Compound	Space group	Case	Method	Remark	Result
intermetallic Hf8Ti4Os3Ru	I4/mmm, No. 139	-	SevenNet-l3i5 (machine-learned potential)	-	bulk modulus 137 GPa
RbCa2Cl5	Immm	(100) surface, 6.3 Å film	BLYP+D3(BJ)	-	electron affinity 1.72 eV
intermetallic Ta2Mn2NbNi	C2/m, No. 12	-	DFT (r2SCAN)	-	density of states within about 0.4 eV of the Fermi level 1.015 states/eV per atom; energy of mixing from Ta2Nb3Ni and Ta2Mn3Ni in the R-3m structure 40.89 meV/atom
indium sulfide In5S7	C2/m, No. 12	-	DFT (PBEsol)	-	lowest optical phonon at the zone centre (negative if imaginary) 16.99 cm⁻¹
intermetallic MgAu2Ga	P6_3/mmc, No. 194	-	DFT (r2SCAN)	-	energy of formation -0.45 eV/atom
KCN6O2	P-1	B substituting for C, 1 in 4	hybrid DFT (HSE06)	-	substitution energy 0.28 eV
intermetallic ZrTiPd	P4/mmm, No. 123	-	DFT (r2SCAN)	-	lattice constant a 3.189 Å; lattice constant c 10.62 Å; density 7.548 g/cm³; mean distance to the nearest neighbour 2.823 Å; shortest distance between two atoms 2.744 Å
magnesium ruthenium rhodium silicide MgRuRhSi	F-43m, No. 216	-	SevenNet-l3i5 (machine-learned potential)	-	bulk modulus 188 GPa
titanium manganese oxide TiMnO4	P2/c, No. 13	(001) surface, 7.3 Å film	DFT (LDA)	not the ground state	largest spin moment on one atom 2.803 μB
intermetallic Rh8Pt	I4/mmm, No. 139	-	SevenNet-0 (machine-learned potential)	-	volume 14.4 Å³/atom
hafnium trisulfide (HfS3)	-	2D sheet	DFT (PBEsol)	-	electron affinity 4.93 eV
tungsten cobalt germanide WCoGe	P-62m, No. 189	(10-10) surface, 10.4 Å film	hybrid DFT (HSE06)	-	theoretical band gap 0.00 eV
Sc2SbSe	Pnma	(100) surface, 13.5 Å film	SevenNet-0 (machine-learned potential)	-	surface energy 0.99 J/m2
HfZr2NbN4	R-3m	(11-20) surface, 6.4 Å film	DFT (r2SCAN)	-	work function 3.05 eV
K2SiAs2	Ibam, No. 72	point defect Ne_i[0], 30-atom cell, from the pure elements	DFT (LDA)	doubtful: it includes the strain energy of another functional's geometry	defect formation energy 0.28 eV
intermetallic CrPt6In	P4/mmm, No. 123	point defect Cu_Cr, 1 in 4	DFT (r2SCAN)	-	lattice constant a 3.952 Å; lattice constant c 7.910 Å; mean distance from the doped site to its 12 nearest neighbours 2.759 Å; change in volume per atom -0.317 %
Nb3WCN3	P3m1, No. 156	-	DFT (r2SCAN)	-	volume 10.8 Å³/atom
intermetallic Nb6MnRh	Pm-3, No. 200	point defect Au_Rh, 1 in 4	DFT (r2SCAN)	-	density of states within about 0.4 eV of the Fermi level 0.851 states/eV per atom
Pd4Pt4In	I4/mmm	-	N12	-	density of states within about 0.4 eV of the Fermi level 1.039 states/eV per atom; energy of mixing from Pt8In and Pd8In in the I4/mmm structure -25.61 meV/atom
lead polonide (PbPo)	Fm-3m, No. 225	point defect H_i[0], 32-atom cell, Po-rich	DFT (PBEsol)	-	defect formation energy 1.54 eV
AgInTe2	I-42d	Co substituting for Ag, 1 in 8	r2SCAN+rVV10	doubtful: the run may have ended in a false, metastable or unconverged electronic or spin state	net spin moment of the cell 2.074 μB
Pb4S2SeTe	C2, No. 5	-	hybrid DFT (HSE06)	-	lattice constant a 8.757 Å; lattice constant b 8.990 Å; lattice constant c 7.520 Å
Ca3AlO	Pm-3m	-	DFT (PBEsol)	-	energy of formation -1.32 eV/atom
rhombohedral indium monoselenide	-	2D sheet, 1 layer	PBEsol+D3	-	ionization energy 6.02 eV
intermetallic Rh2PtIn	P4/mmm, No. 123	point defect Zn_In, 1 in 8	GAM	-	density of states within about 0.4 eV of the Fermi level 0.976 states/eV per atom
intermetallic NiCu	C2/m, No. 12	(001) surface, 4.2 Å film	DFT (PBEsol)	-	net moment 0.19 μB/atom
FeCo2NiSe6	R3	Zn substituting for Co (site 1 of 2), 1 in 6	DFT (PBEsol)	-	density of states within about 0.4 eV of the Fermi level 0.699 states/eV per atom; spin polarisation near the Fermi level -9.07 %; net spin moment of the cell 3.874 μB; largest spin moment on one atom 1.226 μB
Ag2WO4	Pnnm	-	DFT (r2SCAN)	-	lattice constant a 6.174 Å; lattice constant b 10.13 Å; lattice constant c 12.11 Å
Ba4AsSe2	Cmcm, No. 63	(110) surface, 8.7 Å film	hybrid DFT (HSE06)	-	theoretical smallest direct gap 0.286 eV
orthorhombic CsAgCl2	-	(001) surface, 11.1 Å film	DFT (PBEsol)	-	ionization energy 5.45 eV
iron nickel boride Fe2NiB2	P4/mbm, No. 127	point defect Pt_Ni, 1 in 8	MACE-MPA-0 (machine-learned potential)	-	substitution energy 0.80 eV
fergusonite gadolinium tantalate	C2/c, No. 15	point defect Li_Ta, 1 in 4	DFT (PBEsol)	-	net spin moment of the cell 24 μB; largest spin moment on one atom 6.817 μB